Computed values

a-InGaZnO4 obtained at a quenching rate of 3 K ps⁻¹, Ga atom (bonded to 4 O; 2.35 Å from the defect) at an O vacancy holding two H (charge +2; as one H on metal and a hydroxyl; the missing O was bonded to 3 Ga; nearest metals Ga at 1.6 Å, Ga at 2.1 Å, Ga at 2.7 Å, Ga at 2.9 Å and In at 3.4 Å) / LAK on r2SCAN geometries (remark: such values missed their lab check; a learned potential made the glass; includes a lasting rearrangement of the glass; the sign means little, as η is near 1) / quadrupole coupling C_Q of ⁷¹Ga: -21.4 MHz